First-principles data

| formula | case | theory | remark | segregation energy from the film's middle (negative if favorable) [eV per Ta] |
|---|---|---|---|---|
| free-standing HfO2 slab (parent phase: polar orthorhombic Pca21, orientation: (100), cation layers: 6) | c is the polar axis, 1×2 cell, bare, 1 Ta substituting Hf plus 1 N substituting O per 51 Å² cell, in the second cation layer | one-shot HSE06 on r2SCAN+rVV10 orbitals and geometries | the same calculation in r2SCAN+rVV10 missed its lab check; the doped film is only metastable; the doped film is only metastable with the dopants in the middle | -0.163 |